cubic Cs2NaFeF6 [Fm-3m] by PBE → magnetic moment 0.0 μB/atom
Gd(SeO3)Cl [Pnma] by r2SCAN (remark: the magnetic order is undecided) → magnetic moment 0.0 μB/atom
Os2Be [I4/mmm] by PBE → magnetic moment 0.0 μB/atom
Cs4Cu2O3 [Imm2] by PBEsol → magnetic moment 0.0 μB/atom